Crystal	Space group	Method	Density [g/cm³]	Energy above competing phases [meV/atom]	Cohesive energy [eV/atom]
tetragonal Mg2PN3	P42/mnm, no. 136	DFT-r2SCAN	2.96	66	4.59